Computed values

Task: estimate the PBEsol result for Pb₃SeSnTe₃ [P4/mmm, no. 123].
Answer: minimum optical phonon frequency ω_min at the Γ point (imaginary modes negative) -27.42 cm⁻¹

Q: What does r2SCAN give for ordered Mg₀.₂Cd₀.₈O [I4/m, no. 87] (biaxially strained by -1% in the (100) plane)?
A: The minimum optical phonon frequency ω_min at the Γ point (imaginary modes negative) is 111.1 cm⁻¹.

Task: estimate the PET-OMAD-S (machine-learned potential) result for CdPt₂Si₂ [C2/m, no. 12] (with the lattice vectors of MgPt₂Si₂).
Answer: minimum optical phonon frequency ω_min at the Γ point (imaginary modes negative) 64.31 cm⁻¹

Q: What does PET-MAD-S 1.6 (machine-learned potential) give for Bi₂Cd₂Ra [P3̄m1, no. 164]?
A: The minimum optical phonon frequency ω_min at the Γ point (imaginary modes negative) is 36.99 cm⁻¹.

Q: What does r2SCAN give for Al₃As₃In₄P₄ [R3m, no. 160]?
A: The minimum optical phonon frequency ω_min at the Γ point (imaginary modes negative) is 32.93 cm⁻¹, the lattice thermal conductivity at 300 K, averaged over x, y and z is 21.89 W m-1 K-1, the 300 K lattice thermal conductivity (LTC) transverse to the c axis is 26.18 W m-1 K-1, the c-axis lattice thermal conductivity at 300 K is 13.31 W m-1 K-1 and the Tr(κ_L)/3 at 300 K with zero isotopic mass variance is 21.95 W m-1 K-1.

Task: estimate the r2SCAN result for CaIn₄La [Imm2, no. 44] (-3% [100] uniaxial strain, lateral dimensions fixed).
Answer: minimum optical phonon frequency ω_min at the Γ point (imaginary modes negative) 34.59 cm⁻¹

Q: What does PBEsol give for AuBaCuGe₂ [I4̄m2, no. 119]?
A: The minimum optical phonon frequency ω_min at the Γ point (imaginary modes negative) is 16.02 cm⁻¹.

Task: estimate the PBEsol result for FeGa₅Hf [P4/mmm, no. 123] ([100] axis strained uniaxially by -2.4%).
Answer: minimum optical phonon frequency ω_min at the Γ point (imaginary modes negative) 96.55 cm⁻¹

Task: estimate the PBEsol result for C15 NbCr2 [Fd-3m] (-1.6% uniaxial strain along [001]).
Answer: minimum optical phonon frequency ω_min at the Γ point (imaginary modes negative) 193.5 cm⁻¹

Task: estimate the SevenNet-l3i5 (machine-learned potential) result for Co₂PtTi [P4/mmm, no. 123] (under biaxial strain of -2.25% in the (001) plane, other dimensions fixed).
Answer: minimum optical phonon frequency ω_min at the Γ point (imaginary modes negative) 29.12 cm⁻¹

Task: estimate the HSE06 result for beta-FeB [Pnma] (remark: doubtful).
Answer: minimum optical phonon frequency ω_min at the Γ point (imaginary modes negative) 184.5 cm⁻¹

Task: estimate the r2SCAN result for SrPtGe3 [I4mm].
Answer: minimum optical phonon frequency ω_min at the Γ point (imaginary modes negative) 92.74 cm⁻¹

Q: What does PET-OMAD-S (machine-learned potential) give for AlAsInP [Pmm2, no. 25]?
A: The minimum optical phonon frequency ω_min at the Γ point (imaginary modes negative) is 45.36 cm⁻¹.

Task: estimate the PBEsol result for AgBa₂ [I4/mcm, no. 140] (with the lattice vectors of Ca₂Ag).
Answer: minimum optical phonon frequency ω_min at the Γ point (imaginary modes negative) -36.36 cm⁻¹

Q: What does MACE-MPA-0 (machine-learned potential) give for perovskite LaLuO₃?
A: The minimum optical phonon frequency ω_min at the Γ point (imaginary modes negative) is 72.03 cm⁻¹.

Task: estimate the r2SCAN result for Cs2TeN2 [R-3m].
Answer: minimum optical phonon frequency ω_min at the Γ point (imaginary modes negative) 53.85 cm⁻¹

Task: estimate the HSE06 result for GaMnTi [I4mm, no. 107] (with the lattice vectors of VMnGa).
Answer: minimum optical phonon frequency ω_min at the Γ point (imaginary modes negative) 223.6 cm⁻¹

Q: What does PBEsol give for O₆PbSc₂Sn [R3̄, no. 148]?
A: The minimum optical phonon frequency ω_min at the Γ point (imaginary modes negative) is 54.10 cm⁻¹, the average ε_∞ is 4.962, the 300 K lattice thermal conductivity (LTC) transverse to the c axis is 3.525 W m-1 K-1, the polarization-averaged long-wavelength refractive index is 2.228 and the birefringence Δn (n_e − n_o) is -0.190.

Q: What does r2SCAN give for BiSbZr₂ [R3m, no. 160] (-2.25% [0001] uniaxial strain, lateral dimensions fixed)?
A: The minimum optical phonon frequency ω_min at the Γ point (imaginary modes negative) is 110.4 cm⁻¹.

Q: What does PBEsol give for MoZr2N [Immm]?
A: The minimum optical phonon frequency ω_min at the Γ point (imaginary modes negative) is 152.4 cm⁻¹.

Q: What does GFN1-xTB (tight binding) give for C₄Si₃Zr [R3m, no. 160]?
A: The minimum optical phonon frequency ω_min at the Γ point (imaginary modes negative) is 68.27 cm⁻¹.

Task: estimate the PET-OMat-S (machine-learned potential) result for Ga5PAs2Sb2 [Imm2] (on the lattice of In5PAs2Sb2).
Answer: minimum optical phonon frequency ω_min at the Γ point (imaginary modes negative) 54.46 cm⁻¹

Q: What does PET-OMat-S (machine-learned potential) give for Ag₂CdS₄Sn [I4̄, no. 82]?
A: The minimum optical phonon frequency ω_min at the Γ point (imaginary modes negative) is 30.16 cm⁻¹.

Task: estimate the r2SCAN result for Lu₂Se₃ [R3̄c, no. 167].
Answer: minimum optical phonon frequency ω_min at the Γ point (imaginary modes negative) 59.51 cm⁻¹, lattice thermal conductivity at 300 K, averaged over x, y and z 3.740 W m-1 K-1, 300 K lattice thermal conductivity (LTC) transverse to the c axis 3.364 W m-1 K-1, c-axis lattice thermal conductivity at 300 K 4.490 W m-1 K-1 and Tr(κ_L)/3 at 300 K with zero isotopic mass variance 3.762 W m-1 K-1